* Au<sub>5</sub>GeBi (space group P4/mmm): r2SCAN Ge-site V<sub>zz</sub> 3.58 ×10²¹ V/m², quadrupole asymmetry parameter for germanium 0.00, Ge quadrupolar coupling magnitude 17.0 MHz, highest ν<sub>NQR</sub>(Ge) 2.83 MHz, Bi-site V<sub>zz</sub> 11.8 ×10²¹ V/m², quadrupole asymmetry parameter for bismuth 0.00
* AuPtZr<sub>4</sub> (space group P4/mcc): r2SCAN Zr-site V<sub>zz</sub> 7.09 ×10²¹ V/m², quadrupole asymmetry parameter for zirconium 0.42, Zr quadrupolar coupling magnitude 30.2 MHz, highest ν<sub>NQR</sub>(Zr) 8.76 MHz
* AlZnMg<sub>6</sub>Ba<sub>2</sub> (space group R-3m): r2SCAN Ba-site V<sub>zz</sub> -5.28 ×10²¹ V/m², quadrupole asymmetry parameter for barium 0.00, Ba quadrupolar coupling magnitude 30.1 MHz, highest ν<sub>NQR</sub>(Ba) 15.1 MHz, Mg-site V<sub>zz</sub> -1.65 ×10²¹ V/m², quadrupole asymmetry parameter for magnesium 0.20
* ScU<sub>2</sub>B<sub>6</sub>C<sub>3</sub> (space group P6/mmm): r2SCAN Sc-site V<sub>zz</sub> 0.32 ×10²¹ V/m², quadrupole asymmetry parameter for scandium 0.80, Sc quadrupolar coupling magnitude 1.70 MHz, highest ν<sub>NQR</sub>(Sc) 0.339 MHz, B-site V<sub>zz</sub> 1.03 ×10²¹ V/m², quadrupole asymmetry parameter for boron 0.76
* BeTlRbF<sub>4</sub> (space group P2<sub>1</sub>/m): r2SCAN Be-site V<sub>zz</sub> -0.062 ×10²¹ V/m², quadrupole asymmetry parameter for beryllium 0.97, Be quadrupolar coupling magnitude 0.079 MHz, highest ν<sub>NQR</sub>(Be) 0.045 MHz
* MgAl2B28 (space group Cm): r2SCAN Mg-site V<sub>zz</sub> 2.01 ×10²¹ V/m², quadrupole asymmetry parameter for magnesium 0.48, Mg quadrupolar coupling magnitude 9.66 MHz, highest ν<sub>NQR</sub>(Mg) 2.78 MHz
* NiPbK<sub>2</sub>F<sub>6</sub> (space group Pmmn): r²SCAN+U Ni-site V<sub>zz</sub> 0.07 ×10²¹ V/m², quadrupole asymmetry parameter for nickel 0.65, Ni quadrupolar coupling magnitude 0.273 MHz, highest ν<sub>NQR</sub>(Ni) 0.146 MHz
* Rb7NaZn2O6 (space group P-1): r2SCAN Na-site V<sub>zz</sub> 1.24 ×10²¹ V/m², quadrupole asymmetry parameter for sodium 0.36, Na quadrupolar coupling magnitude 3.11 MHz, highest ν<sub>NQR</sub>(Na) 1.59 MHz